Crystal, System, Functional, Interatomic distance r(Zr-O) for the bond to the departing group [angstrom], Unsigned wavenumber of the imaginary mode [cm-1]
the transition state in the aqueous cleavage of the Zr-O bond of Zr(OH)3-OZr(OH)3 (a cluster model of ZrO2) by OH⁻, "no further explicit waters, etchant at 1 mol/L, hydrolysis; at this point: Zr-O breaks", B3LYP-D4/C-PCM, 3.124, 92
the second transition state in the aqueous cleavage of the Zr-O bond of Zr(OH)3-OZr(OH)3 (a cluster model of ZrO2) by F⁻, "no further explicit waters, etchant at 1 mol/L, a path on which the metal first binds the new group; at this point: Zr-O breaks", B3LYP-D4/C-PCM, 3.109, 102